La3Bi2Ga3O12 (Ia-3d) was studied in r2SCANh, where its volume per atom equals 14.5 A^3/atom. Hf2GaC (P63/mmc) was studied in DFT-r2SCAN, where its density equals 11.23 g/cm^3, its atomisation energy per atom equals 6.64 eV/atom and its DOS at E_F equals 0.252 per eV per atom. Lu2Te3 (lutetium(III) telluride) (C2/m) was studied in r2SCAN+D4, where its surface tellurium vacancy formation energy equals 3.62 eV. Within r2SCAN+rVV10, AsTeS2 (P1) is found to have a modulus of rigidity (G) of 5 GPa and a Young modulus of 13 GPa. Within DD-r2SCANH with spin-orbit coupling, Ba3O2(O2) (P4/nmm) is found to have a calculated bandgap energy of 3.93 eV. Within r2SCAN+rVV10, Bi7Te8Se2Cl2 (R-3m) is found to have a net spin moment of 0.00 μB per atom. KZr2V3O12 (R-3c) was studied in DFT-HSE06, where its calculated smallest valence-to-conduction band separation at the same k-point equals 4.54 eV. Mg14Cd10Zn3Se26 (R3m) was studied in DFT-r2SCAN, where its net spin moment equals 0.00 μB per atom. Within DFT-r2SCAN, Sc8RuPd5CuHg (P4/nmm) is found to have a volume per atom of 18.0 A^3/atom. Y3Pd6Al2 (Im-3m) was studied in DFT-r2SCAN, where its B_0 equals 106 GPa. Li4Ca4Si2S5 (P-3m1) was studied in DFT-r2SCAN, where its density equals 2.26 g/cm^3, its decomposition energy (negative if stable) equals 16 meV atom⁻¹ and its atomisation energy per atom equals 4.25 eV/atom. BeThN2 (P21/c) was studied in DFT-r2SCAN, where its calculated bandgap energy equals 2.61 eV. Within r2SCAN+rVV10, LiCuSiS3 (Cc) is found to have a volume per atom of 18.1 A^3/atom. Within DFT-HSE06, Cs2ZnZrSe4 (Fddd) is found to have a calculated smallest valence-to-conduction band separation at the same k-point of 3.45 eV and a calculated band gap with SOC of 3.44 eV. The (20-1) surface of Ag5Hf2F13 (C2/m) (slab: large) was studied in DFT-r2SCAN, where its adsorption energy of CO calculated with the r²SCAN functional equals -1.03 eV. GdHg8P15 (P3m1) was studied in r2SCAN+rVV10, where its density equals 6.84 g/cm^3, its decomposition energy (negative if stable) equals 138 meV atom⁻¹, its atomisation energy per atom equals 2.67 eV/atom and its DOS at E_F equals 0.02 per eV per atom. The (110) surface of SrTh(BO3)2 (Pmc21) (against: GaN) was studied in band alignment (HSE06, as a correction to r2SCAN) (remark: about 1.0 eV more on a face of like energy), where its HSE06 valence band offset (hole barrier) from GaN equals -0.48 eV and its HSE06 barrier min(Φ_e, Φ_h) for injection from GaN at the most stable surface equals -0.48 eV. Within DFT-r2SCAN, PdAuRe2N4 (P-6m2) (rich: N) is found to have a surface energy γ of the lowest-energy face in its most stable termination at the nitrogen-rich limit of 1.24 J/m² and a work function of the most stable termination of the lowest-energy surface in the N-rich limit of 7.42 eV. Within DFT-r2SCAN, the (310) surface of Ru2O5 (C2/c) is found to have a γ_surf of 1.19 J/m². The (001) surface of Hf3TaSi4As4 (P4mm) was studied in the study of adsorption in HSE06 (starting from r2SCAN's structures), where its E_ad of H using HSE06 equals -0.50 eV, its E_ads of OH (HSE06) equals 0.17 eV and its atomic hydrogen adsorption energy minus OH adsorption energy with the HSE06 hybrid functional equals -0.67 eV. AgCu3I4 (R3m) was studied in DFT-HSE06, where its calculated bandgap energy equals 2.47 eV. Nb6V2O7 (Fm-3m) was studied in DFT-r2SCAN, where its net spin moment equals 0.08 μB per atom. Sr2MgCl6 (P-3) was studied in r2SCAN+rVV10, where its B_0 equals 42 GPa. Within DFT-HSE06, Li6HgSi3Te2S8 (C2) is found to have a calculated smallest valence-to-conduction band separation at the same k-point of 3.37 eV and a calculated band gap with SOC of 3.11 eV. CsAl3Ge3O11 (P21) was studied in DFT-r2SCAN, where its dominant facet family's share of the equilibrium crystal shape (ECS) area equals 65 %. Within DFT-r2SCAN, the (100) surface of TiNb2Co2NiSi3 (Pnma) (no spin) is found to have a γ_surf of 2.99 J/m². Fe4Ni3Pt2 (I4/mmm) was studied in DFT-r2SCAN, where its modulus of rigidity (G) equals 77 GPa and its Young modulus equals 206 GPa. BaRu4Sb12 (Im-3) was studied in DFT-r2SCAN, where its formation energy per atom equals -0.39 eV/atom. Si9O17Te (P21) was studied in DFT-r2SCAN, where its modulus of rigidity (G) equals 38 GPa and its Young modulus equals 67 GPa. Within DFT-r2SCAN, MgTi3Fe2Zn (Cmmm) (remark: the magnetic order is undecided) is found to have a net spin moment of 0.00 μB per atom. BaGa2Te4 (Fddd) was studied in r2SCAN+rVV10, where its density equals 5.30 g/cm^3, its decomposition energy (negative if stable) equals 9 meV atom⁻¹ and its atomisation energy per atom equals 3.54 eV/atom. Ge2SiO6 (Ibam) was studied in DFT-r2SCAN, where its formation energy per atom equals -2.14 eV/atom.